Simulation summary

When GaBiSb2S6 in R3m (in the BiInSb2S6 lattice) is calculated with HSE06+D3(BJ), the calculated E_g (direct) is 0.940 eV.